First-principles data

1. tetragonal BaCaMg<sub>6</sub>La<sub>4</sub> (space group #139): PET-OMat-S (machine-learned potential) compression modulus 27 GPa
2. tetragonal Ba<sub>2</sub>RuZnN (space group #123): SevenNet-l3i5 (machine-learned potential) (remark: doubtful: it relaxed to a cell whose proportions differ from the given one's by over 8%) compression modulus 53 GPa
3. monoclinic BaY<sub>2</sub>O<sub>3</sub> (space group #12): PBEsol compression modulus 116 GPa
4. rhombohedral CsLi<sub>2</sub>Sb (space group #166): PET-MAD-S 1.6 (machine-learned potential) compression modulus 17 GPa
5. tetragonal TiNbCuAl<sub>5</sub> (space group #123): PBEsol compression modulus 124 GPa
6. cubic Zn<sub>6</sub>SnO<sub>8</sub> (space group #225): PBEsol+U compression modulus 152 GPa
7. tetragonal MgLa<sub>4</sub>Zn (space group #123): PET-MAD-S 1.6 (machine-learned potential) compression modulus 30 GPa
8. Al8P5Sb3 (space group Pm): PBEsol compression modulus 71 GPa
9. tetragonal HfTiAl<sub>2</sub> (space group #123): SevenNet-0 (machine-learned potential) compression modulus 114 GPa
10. rhombohedral La<sub>2</sub>NiZn (space group #160): PBEsol compression modulus 30 GPa
11. orthorhombic HfPdIn (space group #63): PBEsol compression modulus 133 GPa
12. tetragonal La<sub>4</sub>CoIr<sub>3</sub>Ge<sub>4</sub> (space group #121): PET-OMat-S (machine-learned potential) compression modulus 56 GPa